Calculated properties

4H-SiC, Sc-Cl pair (Sc(Si)–Cl(C)), global-minimum configuration found for each charge state | r2SCAN (remark: not checked against measurements) | lowest principal value of the force dipole tensor at defect charge q = 0 (positive when it dilates the crystal): 15.7 eV | median of the three elastic dipole tensor eigenvalues for the defect with charge 0 (positive when the crystal tends to expand): 35.6 eV | largest eigenvalue of the defect force-dipole tensor at charge 0 (positive when the defect expands the lattice): 39.0 eV
α-Ge, S-vacancy complex (V(Ge)–S(Ge)), global-minimum configuration found for each charge state | HSE06 | min eig(P_ij), elastic dipole tensor, q = -1, E_F − E_VBM = 0 (positive for expansion): -15.1 eV | intermediate principal double-force moment of the defect (elastic dipole, positive = expansive), charge -1, Fermi level at the top of the valence band: -6.3 eV | highest principal component of the elastic dipole tensor, P_max (charge state -1, Fermi level at the valence band maximum, positive for expansion of the host): -1.3 eV